Computed values

* Hg2Cd2STe3 (R3m, #160), (11-20)-oriented surface, 11.2 Å thin film: r²SCAN mean distance to the nearest neighbour 2.692 Å, distance between the film's outermost nuclei 9.854 Å, shortest distance between two atoms 2.476 Å
* nickel carbide (R-3c, #167), C-site Cl (ClC), 12.5% Cl-doped: PBEsol+U density of states within about 0.4 eV of the Fermi level 0.402 states/eV per atom
* MgLa3AlS7 (P63), Se substituting for S (site 3 of 3), 1 in 14: PBEsol+D3(BJ) (remark: doubtful: it includes the strain energy of another functional's geometry) substitution energy 0.68 eV
* RbAu2PSe4 (I222): HSE06 calculated widest gap near the Fermi level 2.243 eV, calculated gap between filled and empty levels 2.243 eV
* Zr2GaSb3 (P-4m2), neutral Ga-on-Zr antisite, 24-atom cell, from the pure elements: SCAN+rVV10 (remark: doubtful: it includes the strain energy of another functional's geometry) formation energy 3.59 eV
* Ba2VO4 (I4/mmm), (001) surface, 13.3 Å film: MS0 electron affinity 0.62 eV
* GaCd2AgS2Se2 (Cm, #8): HSE06 calculated widest gap near the Fermi level 0.982 eV, calculated gap between filled and empty levels 0.982 eV
* ordered GaAs0.8Sb0.2 (I-4, #82), (100)-oriented surface, 18.2 Å thin film: vdW-DF2 ionization potential 4.84 eV
* V2Ti3CN4 (I4mm, #107), neutral N vacancy defect (Va_N) (site 2 of 4), supercell of 50 atoms: r2SCAN+D3(BJ)-ATM density of states within about 0.4 eV of the Fermi level 0.456 states/eV per atom
* thallium chromium lead oxide (Tl2Cr2PbO8) (R-3m, #166), neutral Cr vacancy defect (VCr), supercell of 26 atoms: HSE06 calculated widest gap near the Fermi level 2.404 eV, calculated gap between filled and empty levels 2.404 eV
* C40 molybdenum disilicide, Si-site vanadium, 1-in-18 replacement: HSE06 (remark: doubtful: the moment doesn't fit the electron count, so bands are partly filled on this k-mesh) calculated gap between filled and empty levels 0.000 eV, net spin moment of the cell 1.251 μB, largest spin moment on one atom 1.573 μB
* alpha-gallium trifluoride, neutral F vacancy defect (VF), supercell of 32 atoms: GGA-PBEsol net spin moment of the cell 0.926 μB, largest spin moment on one atom 0.052 μB
* Ga4Li4S4TeSe3 (P1, #1): r²SCAN mean electron effective mass 0.34 electron masses
* AlB2-type scandium diboride, B-site Cl (ClB), 1-in-16 replacement: HSE12s density of states within about 0.4 eV of the Fermi level 0.204 states/eV per atom
* Ba2Au2SnAs (P-6m2), (11-20) surface, 4.6 Å film: GGA-PBEsol surface energy 0.69 J/m²
* BaRhAl6 (P4/mmm), neutral Rh vacancy, 32-atom cell, from the pure elements: optPBE-vdW formation energy 3.10 eV